Computed values

When hexagonal YbAuGe in P6<sub>3</sub>/mmc is calculated with DFT-PBE, the magnetic moment is 0.00 μB/atom.